{"compound": "In-Ga-Zn oxide (amorphous, 1:1:2 metal atomic ratio)", "system": "O atom (bonded to 1 In and 2 Zn; to 1 In and 3 Zn without the defect; 3.14 Å from the defect) at an O vacancy holding one H (charge +1; as H on metal; the missing O was bonded to 2 In and 2 Zn; nearest metals Zn at 1.8 Å, In at 2.1 Å, In at 2.3 Å, Zn at 2.5 Å and In at 3.1 Å)", "method": "LAK on r²SCAN geometries", "remark": "such values missed their lab check; a learned potential made the glass", "quadrupole coupling C_Q of ¹⁷O [MHz]": 5.35}